{"compound": "LiZnPS4", "space_group": "I41", "method": "r2SCAN", "B0 [GPa]": 32}
{"compound": "CaYMn2O6", "space_group": "Pmn21", "method": "r2SCAN+U", "magnetic moment per atom [Bohr magnetons per atom]": 0.7}
{"compound": "Li2BeOF2", "space_group": "R3m", "method": "PBE0", "ΔEf [eV/atom]": -3.0}
{"compound": "SmAu2In", "space_group": "Fm-3m", "method": "PBEsol", "f-electron excitation energy to the unoccupied bands in the Hubbard-I approximation [eV]": 5.6}